Computed values

tetragonal TaTe4(100) on an orthorhombic PtO2(100) substrate / r2SCAN+rVV10 (remark: this method failed a lab check: work of separation) / ideal work of separation 1.09 J/m2
Al0.1875Ga0.8125N/In0.125Al0.625Ga0.25N on GaN(0001) / HSE06 with spin–orbit coupling / CBM of In0.125Al0.625Ga0.25N relative to Al0.1875Ga0.8125N 0.120 eV / theoretical band gap of Al0.1875Ga0.8125N 3.572 eV / theoretical band gap of In0.125Al0.625Ga0.25N 3.817 eV
tetragonal Nb4O5(100) on an orthorhombic CrB(111) substrate / r2SCAN+rVV10 / ideal work of separation 3.64 J/m2 / shortest film–substrate distance 1.97 angstrom / Φ(Nb4O5) − Φ(CrB) -0.89 eV
Pd2Ga on β-Ga2O3(001) / r2SCAN with HSE06 band edges (remark: this method failed its lab check) / n-type SBH 1.41 eV / p-type SBH 2.78 eV
P63/mmc Re(0001) on P63/mmc BaNiO3(10-10) / r2SCAN+rVV10 / shortest film–substrate distance 1.82 angstrom / interfacial dipole 2.37 eV
P4/nmm LaOF(001) on Fm-3m Ag(100) / r2SCAN+rVV10 (remark: this method missed its lab check) / film ε_∞,zz (z along the surface normal) 3.15
In0.6875Al0.3125P/In0.75Ga0.25P on InP(001) / HSE06 with spin–orbit coupling / CBM of In0.75Ga0.25P relative to In0.6875Al0.3125P -0.374 eV / VBM of In0.6875Al0.3125P relative to In0.75Ga0.25P -0.124 eV / theoretical band gap of In0.6875Al0.3125P 1.835 eV / theoretical band gap of In0.75Ga0.25P 1.337 eV
litharge-type PbO(001) with a Fe(110) overlayer / r2SCAN+rVV10 with HSE06 band edges / n-type SBH 0.59 eV
Ti3Ca on amorphous Al2O3 / r²SCAN (remark: a learned potential made the glass) / Φ_m of the separated electrode 2.761 eV / work per unit area to separate the interface without relaxation 2.739 J/m2
C(111) (diamond type) with a Cu3Au(111) overlayer / r2SCAN+rVV10 with HSE06 band edges / n-type SBH 3.73 eV
antifluorite-type Li2O(110) with a NiAl(110) overlayer / r2SCAN+rVV10 / interlayer distance at the interface 2.14 angstrom
ZnSe/Zn0.5625Cd0.4375S heterojunction, pseudomorphic on ZnSe(001) / HSE06 with spin–orbit coupling / CBM of Zn0.5625Cd0.4375S relative to ZnSe -0.306 eV / VBM of ZnSe relative to Zn0.5625Cd0.4375S 0.584 eV / theoretical band gap of ZnSe 2.323 eV / theoretical band gap of Zn0.5625Cd0.4375S 2.601 eV
I-42d AgInSe2(110) on P-4m2 InGaAs2(100) [zincblende (110)] / r2SCAN+rVV10 with dielectric-dependent hybrid r2SCAN band edges (remark: not checked against measurements) / VBM of AgInSe2 relative to InGaAs2 -0.63 eV / CBM of AgInSe2 relative to InGaAs2 -0.18 eV
cubic YZn(110) on a monoclinic TiO(201) substrate / r2SCAN+rVV10 / ideal work of separation 2.43 J/m2 / shortest film–substrate distance 2.32 angstrom / Φ(YZn) − Φ(TiO) 0.82 eV
H as an interstitial at the interface of CoSi2(001) on Si(001), with half a plane of Co, 0.84×10¹⁴ per cm² / r²SCAN (remark: an idealized interface; this method failed its lab check) / ΔΦ_Bn (doped − undoped) -0.03 eV
a-SiO2/largely crystalline HfO2 with a layer of (Gd,Sr)O_x, Gd:Sr = 75:25 / r2SCAN with HSE06's opening (remark: a learned potential made the glass; 4f levels left out) / theoretical VBM-to-CBM gap of the slab 4.893 eV